Task: estimate the r2SCAN+rVV10//rev-vdW-DF2 result for the reaction MoCp(CO)2(NO)* → Mo(cyclo[CCHCHCHCH])(CO)2(NO)* + H* on Mo(110) precovered with 6.8 O per nm² (1.75 nm² cell) (remark: the same calculation in rev-vdW-DF2 missed its lab check on clean surfaces' barriers; an adsorbed state may be short-lived; the barrier may be too high, as the path starts above the reactants' lowest state).
Answer: activation energy from the adsorbed reactant 1.93 eV

Q: What does HSE06 ΔSCF on r2SCAN geometries give for a Ga atom (neighbours O at 1.84, 1.92, 2.00 and 2.02 Å; H at 1.75 Å; nearest metal In at 3.04 Å; 1.75 Å from the defect) at an O vacancy holding one H (charge +1; as H on metal; the missing O was bonded to 2 In and 1 Ga; nearest metals Ga at 1.8 Å, In at 2.2 Å, In at 2.3 Å, In at 3.6 Å and Ga at 3.7 Å) in non-crystalline In–Ga–Zn oxide with [In]:[Ga]:[Zn] = 3:2:1 (remark: not checked against measurements; a learned potential made the glass; without the cell's charged background, about 0.2 eV higher per unit of positive charge)?
A: The Ga 2p binding energy relative to the average for gallium in the defect-free film is -0.09 eV.

Task: estimate the r²SCAN result for the complex formed by a substitutional Ag impurity at the Zn site and a substitutional N impurity at the O site (AgZn–NO) in B4 ZnO (charge -1, C3v symmetry, atom: the defect's N, with 3 Zn and 1 Ag as neighbours).
Answer: on-site force constant along the stiffest axis (all other atoms fixed) 17.9 eV/Å², second-largest eigenvalue of the single-atom Hessian (all other atoms frozen) 17.9 eV/Å² and smallest eigenvalue of the on-site force-constant matrix with all other atoms held fixed 8.98 eV/Å²

Q: What does HSE06 on r2SCAN geometries give for a Ga atom (bonded to 4 O; 3.47 Å from the defect) at interstitial H (charge -1; as H on metal; nearest metals Ga at 1.6 Å, Ga at 1.9 Å, Ga at 2.9 Å, Ga at 3.0 Å and Ga at 3.4 Å) in amorphous Ga₂O₃ (remark: such values missed their lab check; a learned potential made the glass; usually not the lowest form at this charge; includes a lasting rearrangement of the glass)?
A: The ⁷¹Ga NMR quadrupolar coupling parameter C_Q is 20.8 MHz.